First-principles data

[PBEsol, with the gap widened to HSE06's] AgPN2 (I-42d, no. 122): ε_∞ (scissor-corrected to the HSE06 gap) = 5.3, static relative permittivity ε_r with the bandgap opened to match HSE06 = 11.5